At the r2SCAN+rVV10 level, the etch step (*O)2SiCl2 + HF(g) → (*O)SiCl2F + *OH (HF breaking the Si-O back bond) on α-quartz SiO$_2$(0001) slab at a geminal hydroxyl coverage of 9.7 OH/nm² (1.44 nm² surface cell) (remark: charges from the smooth valence density) shows a total QTAIM charge of the gas-derived atoms at the transition state of -0.12 e and a sum of the Bader charges of the atoms from the gas phase (products adsorbed) of -0.18 e.

At the r2SCAN+rVV10 level, the reaction ZnEt2 → ZnEt* + Et* (dissociative adsorption) on bare β-Si3N4(0001) (1.50 nm² supercell) (remark: charges from the smooth valence density) shows a total Bader charge of the atoms that came from the gas (with the products adsorbed) of -0.06 e.